First-principles data

[HSE06] monoclinic ZrO2 (P21/c, #14), (Ta_Zr + Ga_Zr) complex, charge -1, spin 1/2, about C1 symmetry, nucleus: Zr with 7 O at 2.04 to 2.28 Å, 3.42 Å from the atom with the most spin (remark: hardly checked against measurements for such a metal; the isotropic part lacks core polarization): axial hyperfine parameter b of ⁹¹Zr (defined by A∥ = a + 2b) = 0.59 MHz